Calculated properties

With SevenNet-0+D3(BJ) (machine-learned potential), we obtain for ILaN$_{2}$Zr (No. 11) (under 2 GPa pressure) (remark: doubtful: it relaxed to a cell whose proportions differ from the given one's by over 8%; without LO-TO splitting) a highest phonon wavenumber at q = 0 (without LO–TO splitting) of 652 cm-1.
With PET-OMat-S (machine-learned potential), we obtain for Si$_{2}$SnSr$_{2}$ (No. 10) an atomic volume of 27.2 Å^3/atom.
Calculations on Na2PtI6 (R-3) with PET-OMat-S+D3(BJ) (machine-learned potential) yield a B$_{0}$ of 18 GPa.
With PET-OMat-S (machine-learned potential), we obtain for MgS$_{2}$Te$_{2}$Zn$_{3}$ (No. 5) (+0.8% uniaxial deformation along [100]) an E$_{strain}$ of 0.253 meV atom⁻¹ and a uniaxial stress (tension positive) of 0.400 GPa.